Simulation summary

Task: estimate the HSE06+D3(BJ) result for C3H3IO2 in Cmce.
Answer: electron effective mass 1.82 m_e

Task: estimate the mBJ result for monoclinic Al4 As1 P1 Sb2 in #8 (-3% uniaxial strain parallel to [001]).
Answer: electron effective mass 0.41 m_e

Task: estimate the PBEsol result for monoclinic Mo1 O8 W1 Zr1 in #8 (+1.5% uniaxial strain parallel to [010]).
Answer: electron effective mass 0.83 m_e

Task: estimate the r2SCAN+D3(BJ)-ATM result for triclinic C₆H₁₆B₂Cl₄N₂ in #2.
Answer: electron effective mass 1.07 m_e

Task: estimate the r²SCAN result for MgAg2MoSe4 in I-4 (remark: not the ground state; doubtful).
Answer: electron effective mass 0.61 m_e

Q: What does SG4 give for triclinic C₆H₆N₂O₂Te in #2?
A: The electron effective mass is 2.13 m_e.

Q: What does HISS give for triclinic C₄H₅BrClN₃ in #2?
A: The electron effective mass is 3.23 m_e.

Q: What does r2SCAN+D3(BJ)-ATM give for triclinic C₉H₉ClN₂O₂ in #2 ((001)-plane biaxial strain: +0.8%)?
A: The electron effective mass is 2.74 m_e.